skutterudite EuRu4Sb12 by HSE06+D3 → local spin moment on Eu 6.96 μB
europium vanadate [I41/amd] by rVV10 → local spin moment on Eu 5.99 μB
KEuPSe4 [P21/m] by HSE → local spin moment on Eu 6.93 μB
europium [Im-3m] by revPBE → local spin moment on Eu 7.13 μB [expt.: Eu (phase not stated): ordered moment = 5.9 μB (for Eu, 4.2 K, neutron diffraction)]
EuCdGeS4 [Ama2] by LDA → local spin moment on Eu 6.69 μB
europium iron garnet (Eu3Fe5O12) by r²SCAN → local spin moment on Eu 6.02 μB, local spin moment on Fe 3.78 μB
rocksalt europium monosulfide by RPBE → local spin moment on Eu 6.77 μB
Eu3In2P4 [Pnnm] by vdW-DF2 → local spin moment on Eu 6.78 μB
rocksalt europium(II) telluride [Fm-3m] by r²SCAN → local spin moment on Eu 6.90 μB [expt.: ordered moment = 6.94 μB (NaCl type, for Eu, extrapolated to 0 K)]
EuZn2P2 [P-3m1] by rVV10 → local spin moment on Eu 6.70 μB
EuO [Fm-3m] by LAK → local spin moment on Eu 6.73 μB [expt.: ordered moment = 6.9 μB (rock salt, for Eu)]
K2EuSiSe5 [P21/c] by AM05 → local spin moment on Eu 6.73 μB
K2EuGeSe5 [P21/c] by r2SCAN+D3 → local spin moment on Eu 6.82 μB
Li2EuGeS4 [I-42m] by GGA-PBEsol → local spin moment on Eu 6.76 μB
LiEuPSe4 [Ama2] by HSE06+D3 → local spin moment on Eu 6.91 μB
EuIr2Si2 [I4/mmm] by RPBE → local spin moment on Eu 6.64 μB
europium diselenide [I4/mcm] by r²SCAN → local spin moment on Eu 6.81 μB
EuCdGeSe4 [Ama2] by PBE+D3 → local spin moment on Eu 6.76 μB
Eu2ZnGe2OS6 [P-421m] by RPBE → local spin moment on Eu 6.79 μB
EuIrGe3 [I4mm] by r2SCAN+rVV10 → local spin moment on Eu 6.74 μB
europium(III) tungstate [C2/c] by HSEsol → local spin moment on Eu 5.89 μB
EuOs4Sb12 [Im-3] by r2SCANh → local spin moment on Eu 6.94 μB, local spin moment on Os 0.00 μB
EuMg2Sb2 [P-3m1] by PBE0 → local spin moment on Eu 6.97 μB
cubic perovskite europium titanium oxide by optB86b-vdW → local spin moment on Eu 6.61 μB